[DFT-PBEsol] Ba2SnPbO6 in No. 123, at 12 GPa: theoretical band gap = 0.00 eV
[HSEsol] LaCuOSe in No. 129, -0.8% biaxial strain in the (001) plane: theoretical band gap = 2.68 eV; vs experiment: unstrained LaCuOSe (P4/nmm): band gap 2.8 eV (direct)
[DFT-r2SCAN] ZrTi3O8 in No. 71: theoretical band gap = 2.37 eV
[GW (G0W0@PBE)] SnGeSi2O8 in No. 35: theoretical band gap = 4.70 eV
[PBE0] InBa2NbO6 in P4/mmm, at 3 GPa: theoretical band gap = 1.97 eV
[r²SCAN+rVV10] BaSnO2 in P4mm, on the lattice of PbSnO2: theoretical band gap = 1.33 eV
[HSEsol] AsSbSeTe2, sheet: theoretical band gap = 0.90 eV
[DFT-r2SCAN] Nb3I8, ultrathin sheet: theoretical band gap = 0.00 eV